DFT-PBEsol run on CaPtAl2 [#160], in the unit cell of BaPtAl2 finished: electron-phonon resistivity at 300 K = 23 micro-ohm cm
DFT-PBEsol run on La3MgN [#123], in the unit cell of La3ZnN finished: electron-phonon resistivity at 300 K = 31 micro-ohm cm
DFT-r2SCAN run on Ta6CN5 [#187] finished: electron-phonon resistivity at 300 K = 24 micro-ohm cm
DFT-r2SCAN run on CaIrGe3 [#107] finished: electron-phonon resistivity at 300 K = 32 micro-ohm cm